First-principles data

| compound | space group | system | functional | remark | lowest stable charge [e] |
|---|---|---|---|---|---|
| orthorhombic silicon carbodiimide nitride (Si2CN4) | Aea2 | Mo at the C position (Mo_C) | HSE06 | the carriers may be the host's own; a charge may not be stable; a further charge may be stable | -3 |